Simulation summary

1. Pd2Au3In2Sb3 in P2/m: GGA-PBEsol volume 21.0 Å³/atom
2. NbSi3C2Ge2 in Amm2: r2SCAN meta-GGA volume 15.8 Å³/atom